{"formula": "monoclinic mercury zinc telluride HgZn5Te6", "sg": "Cm", "xc": "r2SCAN", "lattice constant a [Å]": 7.575, "b lattice parameter [Å]": 13.12, "c [Å]": 7.577, "density ρ [g/cc]": 6.046, "avg. NN distance r_NN [Å]": 2.657, "β angle of the conventional unit cell [°]": 109.4}
{"formula": "trigonal Pt2Ga3 intermetallic", "sg": "P-3m1", "experimental value": "a = 4.23, c = 5.18 Å (Ni2Al3 type, X-ray diffraction)", "xc": "PBEsol", "lattice constant a [Å]": 4.243, "c [Å]": 5.219, "density ρ [g/cc]": 12.23, "avg. NN distance r_NN [Å]": 2.524, "minimum interatomic distance [Å]": 2.507}
{"formula": "trigonal TaSSe", "sg": "P3m1", "case": "I at the Se position (site 4 of 4), substitution level 1/12", "xc": "PBE+D3(BJ)", "lattice constant a [Å]": 3.368, "c [Å]": 24.59, "⟨d⟩ from the doped site to its 3 NNs [Å]": 2.809, "relative change in volume per atom [%]": 1.545}
{"formula": "SnSi4C5", "sg": "P3m1", "case": "Ga substituting for Sn, 1 in 4", "xc": "PBE", "lattice constant a [Å]": 3.174, "c [Å]": 13.15, "⟨d⟩ from the doped site to its 4 NNs [Å]": 2.026, "relative change in volume per atom [%]": -1.535}
{"formula": "In3AsSb2", "sg": "Cm", "case": "Se substituting for As, 1 in 5", "xc": "PBE", "lattice constant a [Å]": 7.994, "b lattice parameter [Å]": 13.80, "c [Å]": 4.626, "⟨d⟩ from the doped site to its 4 NNs [Å]": 2.828, "relative change in volume per atom [%]": 1.133}
{"formula": "trigonal hafnium molybdenum carbide HfMoC2", "sg": "P-3m1", "case": "Na at the Hf position, substitution level 1/9", "xc": "PBE", "lattice constant a [Å]": 3.136, "c [Å]": 5.589, "⟨d⟩ from the doped site to its 6 NNs [Å]": 2.436, "relative change in volume per atom [%]": -0.414}
{"formula": "monoclinic indium gallium arsenide InGa5As6", "sg": "Pm", "case": "Sn at the As position (site 3 of 6), x_Sn = 4.17%", "xc": "PBEsol", "lattice constant a [Å]": 7.056, "b lattice parameter [Å]": 4.034, "c [Å]": 10.00, "⟨d⟩ from the doped site to its 4 NNs [Å]": 2.623, "relative change in volume per atom [%]": 0.847}
{"formula": "GaAlN2", "sg": "Pmc21", "case": "Fe substituting for Ga, 1 in 8", "xc": "PBE", "lattice constant a [Å]": 3.174, "b lattice parameter [Å]": 5.491, "c [Å]": 5.142, "⟨d⟩ from the doped site to its 4 NNs [Å]": 1.981, "relative change in volume per atom [%]": 0.094}
{"formula": "rhombohedral cadmium tin telluride CdSnTe3", "sg": "R3m", "xc": "PBE", "lattice constant a [Å]": 4.381, "c [Å]": 27.63, "density ρ [g/cc]": 6.660, "avg. NN distance r_NN [Å]": 2.997, "minimum interatomic distance [Å]": 2.907}
{"formula": "rhombohedral GeSb2SeTe3", "sg": "R3m", "xc": "rVV10", "lattice constant a [Å]": 4.288, "c [Å]": 41.12, "density ρ [g/cc]": 5.918, "avg. NN distance r_NN [Å]": 2.979, "average spacing between adjacent layers [Å]": 13.71}
{"formula": "monoclinic cobalt silver arsenide CoAgAs4", "sg": "P21/c", "xc": "PBE", "lattice constant a [Å]": 6.041, "b lattice parameter [Å]": 5.995, "c [Å]": 5.987}
{"formula": "BiSb3S3Te3", "sg": "Cm", "xc": "PBE+D3(BJ)", "lattice constant a [Å]": 19.17, "b lattice parameter [Å]": 4.104, "c [Å]": 7.075, "density ρ [g/cc]": 6.337, "avg. NN distance r_NN [Å]": 2.848, "β angle of the conventional unit cell [°]": 97.48}